We ran r²SCAN+rVV10 on a loss peak (mostly the symmetric N-H stretch of hydrogen-bonded NH2 bonded to Si) in the infrared difference spectrum (after less before, reacting groups only, field normal to the surface, 20 cm-1 line width) of the step N-H* + HfCl4 → N-HfCl3* + HCl on β-Si3N4(10-10) with 4.5 NH2/nm² and 4.5 NH/nm² (1.3 nm² surface cell) (remark: such values missed their lab check in r2SCAN+rVV10; the product may have lower forms) and found that its harmonic wavenumber is 3419 cm-1.

We ran rev-vdW-DF2 on the band of the O-H stretch of hydrogen-bonded OH bonded to two Zn (one mode per cell) at the reacting site after the step O-SiH2(NEt2)* + H2O → O-SiH2(OH)* + HNEt2 (earlier: SiH2(NEt2)2 binds at O-H and loses NEt2 as HNEt2) on amorphous InGaZnO4 with 6.9 OH per nm² (1.2 nm² cell) (remark: such values missed their lab check in r2SCAN+rVV10; one small patch, and a learned potential made the glass; the product may have lower forms) and found that its harmonic wavenumber is 3493 cm-1.

When Ge on Y's site next to Si on Y's site in cubic Y2O3 (space group Ia-3) (charge -2, C1 symmetry, local vibrational mode: the 2nd highest of 3, mainly a stretch of O-Si) is calculated with PBEsol at r²SCAN's lattice (remark: its lab check passed, but had no case like this), the harmonic wavenumber is 733 cm-1.

When the band of the Mo-O stretch of O bonded to Mo (one mode per cell) at the reacting site after the step O-MoOCl3* + NH3 → O-MoOCl2(NH2)* + HCl (earlier: MoOCl4 binds at O-H and loses Cl as HCl) on α-cristobalite SiO2(101) with 4.9 single silanols per nm² (1.6 nm² cell) is calculated with rev-vdW-DF2 (remark: such values missed their lab check in r2SCAN+rVV10; the product may have lower forms), the harmonic wavenumber is 1029 cm-1.

When the band of the skeletal bend at Si bonded to three C and O (mixed with the rock of CH3 bonded to Si; one mode per cell) at the reacting site after the step O-H* + SiMe3(NMe2) → O-SiMe3* + HNMe2 on hydroxylated m-HfO2(001) surface at a bridging OH coverage of 7.6 nm⁻² (1.1 nm² surface cell) is calculated with rev-vdW-DF2 (remark: such values missed their lab check in r2SCAN+rVV10; the product may have lower forms; less sure, as it couples to atoms that were held), the harmonic wavenumber is 301 cm-1.

When the band of the wag of H bonded to two B (mixed with the bend of BH bonded to B and Si; wag of BH2 bonded to B; the higher in wavenumber of 2 such; one mode per cell) at the reacting site after the step Si-H* + B2H6 → Si-B2H5* + H2 on H–Si(100)(2×1) with one Si–H bond per dimer atom (1.2 nm² surface cell) is calculated with rev-vdW-DF2 (remark: the product may have lower forms), the harmonic wavenumber is 934 cm-1.

We ran HSE06 at r²SCAN's lattice on a defect pair of a N self-interstitial and a N self-interstitial in gallium mononitride (GaN) (charge +1, C1 symmetry, local vibrational mode: the 3rd highest of 7, shared by the defect's N and N) and found that its harmonic wavenumber is 1143 cm-1.

When a defect pair of an O atom occupying a S lattice site and a Se atom occupying a S lattice site in 2H-moly disulfide (space group #194) (2H polytype, at the measured lattice, charge 0, C1 symmetry, local vibrational mode: the 2nd highest of 4) is calculated with HSE06 (remark: may lie within the host's longitudinal optical band), the harmonic wavenumber is 505 cm-1.